DFT results

We ran r²SCAN on a complex of a silicon substitutional on aluminum and a zirconium substitutional on aluminum (Si_Al–Zr_Al) in alpha-Al2O3 (R-3c) and found that its complex binding energy (positive = bound) for Si_Al[+] + Zr_Al[+] → (Si_Al-Zr_Al)[2+] is -0.34 eV, its complex binding energy (positive = bound) for Si_Al[+] + Zr_Al[−] → (Si_Al-Zr_Al)[0] is 2.41 eV and its complex binding energy (positive = bound) for Si_Al[−] + Zr_Al[−] → (Si_Al-Zr_Al)[2−] is 1.72 eV.
When a complex of a nitrogen substitutional on oxygen and the hydrogen interstitial (N_O–H_i) in beta-Ga2O3 is calculated with PBE0 (remark: N_O–H_i(+5) may not be converged), the complex binding energy (positive = bound) for N_O[4+] + H_i[+] → (N_O-H_i)[5+] is -1.10 eV.